Calculated properties

the gas-phase reaction Fe(C5Me5)2 → Fe(C5Me5) + C5Me5 by PBE0-D3(BJ) -> Fe-C distance to the leaving ligand in the reactant 2.040 Å, total Wiberg-Mayer bond order to the leaving ligand 1.55, Bader charge on the leaving ligand in the reactant -0.38 e, electronic dissociation energy to unrelaxed fragments 502 kJ/mol
gas-phase reaction FeCpEt(CO)2 → FeCpEt(CO) + CO by PBE0-D3(BJ) -> Fe-C distance to the leaving ligand in the reactant 1.738 Å, total Wiberg-Mayer bond order to the leaving ligand 0.96, relaxed force constant of the bond that breaks 342 N/m, Bader charge on the leaving ligand in the reactant -0.18 e, electronic dissociation energy to unrelaxed fragments 209 kJ/mol